Computed values

* Nb₂Rh (space group I4/mcm), (1 0 0) facet, 6.2 Å thin film: r2SCAN meta-GGA average distance from each atom to its closest neighbor 2.582 Å, distance between the top and bottom atomic planes of the slab 4.362 Å, shortest nearest-neighbor distance 2.580 Å
* Fe5Rh (space group C2/m): MACE-MPA-0 (machine-learned potential) (remark: without LO-TO splitting) highest optical phonon frequency at Γ 256 cm-1
* Mo₄Cr (space group I4/m), neutral vacancy on the Mo sublattice, supercell of 25 atoms, under molybdenum-rich conditions: r2SCAN+SOC (remark: doubtful: it includes the strain energy of another functional's geometry) ΔE_f 3.0 eV
* CeNi₂As₂ (space group P4/nmm), (1 0 0) facet, 6.3 Å thin film: HSE06 hybrid DFT (remark: doubtful: it includes the strain energy of another functional's geometry) specific surface energy 1.1 J m-2
* TaPt₂ (space group Cmcm), (0 0 1) facet, 11.8 Å thin film: r2SCAN meta-GGA mean density of states in a window of roughly ±0.2 eV centred on E_F 0.465 states/eV per atom
* Zn₃STe₂ (space group C222): N12 computed largest E_g near the Fermi energy 0.380 eV, computed HOMO-LUMO gap 0.380 eV
* Cs₂NaTiF₆ (space group Fm3̄m): DFT (PBEsol) mean density of states in a window of roughly ±0.4 eV centred on E_F 0.420 states/eV per atom, spin polarization P close to the Fermi level 99.63 %, highest spin moment of any atom 0.765 Bohr magnetons
* Sr₂Al₃ (space group Cmcm): SG4 V/N 28 Å³/atom